Calculated properties

ZnSnS (P3m1, #156) by PBEsol -> energy of formation -0.3 eV/atom
Ti5NbNi6 (Immm, #71) by r2SCAN+rVV10 -> energy of formation -0.4 eV/atom
Ta2AlWN2 (P21/m, #11) by r2SCAN -> energy of formation -0.8 eV/atom
Sb2Se (C2/m, #12) by OFR2 (remark: doubtful: it includes the strain energy of another functional's geometry) -> energy of formation 0.0 eV/atom
SbAsTe3 (C2/m, #12) by r2SCAN+rVV10 (remark: doubtful: it includes the strain energy of another functional's geometry) -> energy of formation -0.1 eV/atom
tetragonal SnTiO3 (P4mm) by WC -> energy of formation -2.4 eV/atom
Rh5Ni (Cmmm) by AM05 (remark: doubtful: it includes the strain energy of another functional's geometry) -> energy of formation 0.0 eV/atom
CsInHgSe2 (Cmme, #67) by PBEsol -> energy of formation -0.4 eV/atom
BaAg2AlTe4 (I-42m, #121) by PET-MAD-S 1.6 (machine-learned potential) -> energy of formation -0.8 eV/atom
NbSnS2Se2 (P-3m1) by HSE06 (remark: doubtful: it includes the strain energy of another functional's geometry) -> energy of formation -0.6 eV/atom
PtPd2Tl (P4/mmm, #123) by PBEsol -> energy of formation -0.1 eV/atom
HgZn6Se7 (R3m, #160) by PBEsol -> energy of formation -0.6 eV/atom
Ga4B3N7 (R3m) by HSE06 -> energy of formation -0.5 eV/atom
Au2CuIn4 (R-3m) by PET-OMat-S (machine-learned potential) -> energy of formation -0.2 eV/atom
MgHg2S3 (Cc, #9) by HSE06 -> energy of formation -0.7 eV/atom
Ba4Bi2O (I4mm, #107) by rSCAN (remark: doubtful: it includes the strain energy of another functional's geometry) -> energy of formation -1.7 eV/atom